DFT results

At the r²SCAN level, AlMo2TiC2 MAX phase shows a r.m.s. amplitude of thermal vibration of C along the c-axis at T = 298 K of 0.060 Å and a √⟨u_⊥c²⟩ of C at 298 K of 0.057 Å.

According to r2SCAN+rVV10, ZnErCsTe3 [Cmcm, No. 63] has a root-mean-square displacement of cesium atoms along a at 298 K of 0.144 Å, a √⟨u_b²⟩ of Cs at 298 K of 0.141 Å, a r.m.s. amplitude of thermal vibration of Cs along the c-axis at T = 298 K of 0.181 Å, a root-mean-square displacement of erbium atoms along a at 298 K of 0.101 Å, a √⟨u_b²⟩ of Er at 298 K of 0.131 Å and a r.m.s. amplitude of thermal vibration of Er along the c-axis at T = 298 K of 0.104 Å.

According to r2SCAN+U, Cs4CaNi3F12 [R-3m] has a r.m.s. amplitude of thermal vibration of Cs along the c-axis at T = 298 K of 0.125 Å, a √⟨u_⊥c²⟩ of Cs at 298 K of 0.113 Å, a r.m.s. amplitude of thermal vibration of Ca along the c-axis at T = 298 K of 0.085 Å, a √⟨u_⊥c²⟩ of Ca at 298 K of 0.086 Å, a r.m.s. amplitude of thermal vibration of Ni along the c-axis at T = 298 K of 0.080 Å and a √⟨u_⊥c²⟩ of Ni at 298 K of 0.091 Å.

At the r²SCAN level, RuPrSi2 [P21/m, No. 11] shows a root-mean-square displacement of praseodymium atoms along a at 298 K of 0.076 Å, a √⟨u_b²⟩ of Pr at 298 K of 0.072 Å, a r.m.s. amplitude of thermal vibration of Pr along the c-axis at T = 298 K of 0.063 Å, a root-mean-square displacement of ruthenium atoms along a at 298 K of 0.057 Å, a √⟨u_b²⟩ of Ru at 298 K of 0.065 Å and a r.m.s. amplitude of thermal vibration of Ru along the c-axis at T = 298 K of 0.060 Å.